crystal & space group & system & method & remark & result \\
\hline
transition state of the gas-phase reaction HfCpCl3 + C6H5OH → Hf(OC6H5)Cl3 + CpH & - & singlet path; second reactant: a molecular model of a phenolic hydroxyl; surface modeled: an oxidised carbon mask, or a resist & ωB97X-D3(BJ) & - & incipient H–C bond distance 1.33 Å; forming-bond H-C Mayer BO 0.53 \\
4H-Ag & - & r2SCAN structure & LAK & - & ⟨v$_{F}$⟩ 15.0 ×10⁵ m/s \\
gaseous TeMe2 & - & name: dimethyltellurium & ωB97M-V//ωB97X-D3(BJ) & not checked against measurements; the ion is at best metastable & adiabatic electron affinity (AEA) -0.52 eV; anion vertical detachment energy 0.38 eV \\
gas-phase dissociation SnMe3(NEt2)⁻ → SnMe2(NEt2)⁻ + CH3 & - & - & ωB97M-V//ωB97X-D3(BJ) & not checked against measurements; the ion is at best metastable & D(0 K) 0.63 eV \\
clean Mo(110) surface & - & reaction Mo(cht)(CO)3 → Mo(cht)(CO)2* + CO* (Mo(cht)(CO)3 = tricarbonyl(cycloheptatriene)molybdenum) at a full inhibitor layer of aniline (bound by aniline → C6H6N* + ½ H2; 2.6 per nm²), less one molecule per cell,, 1.54 nm² cell, gas at 10 Pa & transition-state theory on r2SCAN+rVV10 & not checked against measurements; a spectator ligand has slipped on or left its metal; an unconfirmed saddle; the product can fall back, so it assumes a further step that takes 1 s; with estimated vibrations & lg(r$_{net}$ / s⁻¹) per site, competing pathways excluded, T = 150 °C -12.2; lg(r$_{net}$ / s⁻¹) per site, competing pathways excluded, T = 250 °C -9.8; lg(r$_{net}$ / s⁻¹) per site, competing pathways excluded, T = 350 °C -8.1 \\
TaTiN$_{2}$ & I4$_{1}$/amd & diffusion of N-site Ru via N vacancies, an ordered alloy & optB86b-vdW on r2SCAN geometries & not checked against measurements & binding energy of the solute–vacancy pair (positive values mean binding) 0.69 eV \\
Be$_{17}$Nb$_{2}$ & R$\bar{3}$m & r2SCAN structure & LAK + Boltzmann transport with a constant mean free path & not checked against measurements & transverse Lorentz-force magnetoresistance Δρ/ρ (mean over three axes, B × MFP = 100 T nm) 1.8 %; transverse Lorentz-force magnetoresistance Δρ/ρ (mean over three axes, B × MFP = 1000 T nm) 45 %; orbital Δρ$_{∥}$/ρ$_{0}$ averaged over three axes at Bℓ = 100 T·nm 1.2 %; orbital Δρ$_{∥}$/ρ$_{0}$ averaged over three axes at Bℓ = 1000 T·nm 34 % \\
gaseous Ti(MeCp)F3 & - & name: trifluoro(methylcyclopentadienyl)titanium & binary-encounter-Bethe (BEB) theory on Hartree-Fock orbitals with an ωB97M-V threshold & not checked against measurements; Hartree-Fock's electronic state may differ from DFT's & peak electron-impact total ionization cross section (TICS) 17.2 Å²; electron energy at which the ionization cross section peaks 92 eV \\
HfCl$_{4}$ on unpassivated, bare Pt(111) & - & coverage 0.94 per nm², intact & rev-vdW-DF2 & the same calculation in r2SCAN+rVV10 missed its lab check & ΔE$_{ads}$ (negative means binding) -1.57 eV \\
amorphous Ga-Zn oxide (Ga:Zn = 5:1) & - & O atom (bonded to 2 Ga and 1 Zn; 2.06 Å from the defect) at an O vacancy holding two H (charge +2; as one H on metal and a hydroxyl; the missing O was bonded to 3 Ga; nearest metals Ga at 1.8 Å, Ga at 1.9 Å, Ga at 2.2 Å, Ga at 3.4 Å and Ga at 3.7 Å) & r2SCAN & not checked against measurements; a learned potential made the glass; without the cell's charged background, about 0.2 eV higher per unit of positive charge; with the core hole its sign may differ & initial-state O 1s core-level shift (CLS) from the mean O binding energy in the defect-free film 1.00 eV; initial-state ΔBE(O 1s) vs. the same atom without the defect 0.65 eV \\
SiOCH, modeled as methylated amorphous SiO$_{2}$ with 2.8 Si-CH$_{3}$ and 1.4 OH per nm² & - & MoOCl4 adsorbed, 1.45 nm² cell & r2SCAN+rVV10 & one patch of a glass that a learned potential made; the slab may have a lower form & shortest adsorbate–surface Mo–O distance (Mo of the adsorbate, O of the surface) 2.50 Å; shortest adsorbate–surface Cl–H distance (Cl of the adsorbate, H of the surface) 2.50 Å; net molecular charge in the adsorbed state (Bader partitioning) -0.02 e \\
interstitial O$_{2}$ molecule in a-GaZnO with Ga:Zn = 1:2 & - & at a site beside a void where it rests at charge 0 as a triplet O2 molecule, with O bonded to no metal, and O bonded to no metal, Fermi level at the conduction band minimum, against O2 gas & DD-PBE0 & a learned potential made the glass; not checked against measurements, and a related check on crystals missed; without dispersion; one site in one model & formation energy of the defect in the 0 charge state 1.09 eV; formation energy of the defect in the -2 charge state -1.15 eV \\
oxygen vacancy in low-density amorphous InGaZnO$_{4}$ (5.24 g/cm³) & - & 32 sampled sites that can trap electrons, Fermi level at the conduction band minimum & HSE06 & a learned potential made the glass; not checked against measurements & percentage of sites whose stable charge state is 0 66 %; percentage of sites whose stable charge state is +2 34 % \\
the gas-phase dissociative ionization e⁻ + WO(NH2)2 → W(NH2)2 + O⁺ + 2 e⁻ & - & - & ωB97M-V//ωB97X-D3(BJ) & not checked against measurements; a ground state's spin is unsure & thermochemical onset at 0 K 21.79 eV \\
Be-doped GaAs (F-43m, 8.1×10²⁰ cm⁻³, 3.7% of Ga sites substituted) & - & periodic array of neutral dopants, at the undoped r2SCAN lattice, no spin-orbit coupling & r2SCAN & not checked against measurements & height of the L valley above the bottom of the conduction band in the pure host 0.410 eV; doping-induced change in the conduction valley offset E$_{L}$ − E$_{c}$ -0.015 eV \\
rutile TiO$_{2}$ with 1 Ti replaced by Al and 1 by Ta in a supercell of 8 formula units & - & lowest arrangement found, (110) film clamped to the lattice of IrO2, space group Cm, the ideal rutile cell's axes a ≤ b & PBEsol on r2SCAN+rVV10 geometries & not checked against measurements; for one orientation of the dopants & average titanium Born charge along a 6.00 e; bb component of the Born effective charge tensor averaged over Ti sites 6.00 e; ⟨Z*$_{cc}$⟩ of Ti 6.44 e; average aluminum Born charge along a 3.71 e; bb component of the Born effective charge tensor averaged over Al sites 3.71 e; ⟨Z*$_{cc}$⟩ of Al 4.14 e \\